Computed values

compound & symmetry & case & theory & remark & result \\
\hline
YMg4Al7C8 & P3m1 & (11-20) surface & r2SCAN & - & surface energy 2.1 J/m2 \\
H$_{4}$N$_{4}$TcV & Pmma, orthorhombic & (100) surface & r2SCAN & - & surface energy 0.1 J/m2 \\
As$_{2}$Si$_{2}$Zn & I4$_{1}$/amd, tetragonal & - & HSE06 & - & complexity factor of the electrons in HSE06 0.8; electron mass in HSE06, in the lightest direction 0.12 mₑ; electron mass in HSE06, in the heaviest direction 0.23 mₑ; least vertical distance from the electrons' band to the next, near its edge, in HSE06 0.21 eV; assured complexity factor of the electrons in HSE06 0.8; assured density-of-states mass of the electrons in HSE06 0.12 mₑ \\
CuC$_{2}$H$_{6}$SeCl & P2$_{1}$/c, monoclinic & (10-1) surface & r2SCAN+rVV10 & - & surface energy 0.2 J/m2 \\
CuPS & P6$_{1}$, hexagonal & (10-11) surface & r2SCAN+rVV10 & may be polar & surface energy 0.7 J/m2 \\
FeO$_{6}$W$_{2}$ & Immm, orthorhombic & wavelength: 633, thickness: 10 & r2SCAN & - & contrast of the reflectance between polarisations at 633 nm 31 points; mean absorption of a small sphere in water from 400 to 700 nm 24.7 μm² per μm³; mean absorption of a small sphere in water from 700 to 1350 nm 26.5 μm² per μm³; mean ε2 of the transitions between bands from 800 to 2500 nm 8.0 \\
Mn3FeSi4 & R3 & (0001) surface & r2SCAN & - & surface energy 2.1 J/m2 \\
LaMg$_{2}$N$_{4}$Ta & P3$_{1}$21, trigonal & temperature: 300 & Boltzmann equation in PET-MAD, on a structure that the potential relaxed and DFT didn't & - & mean lattice thermal conductivity at 300 K by the Boltzmann equation in a learned potential 2.70 W/(m K); lattice thermal conductivity in its best direction at 300 K by the Boltzmann equation in a learned potential 3.08 W/(m K); lattice thermal conductivity in its worst direction at 300 K by the Boltzmann equation in a learned potential 2.51 W/(m K); ratio of the best direction's lattice thermal conductivity to the worst's at 300 K by the Boltzmann equation in a learned potential 1.23; mean lattice thermal conductivity with one isotope of each element at 300 K by the Boltzmann equation in a learned potential 2.72 W/(m K); mean width of the phonons, as a share of their frequency, at 300 K by the Boltzmann equation in a learned potential 2.36 % \\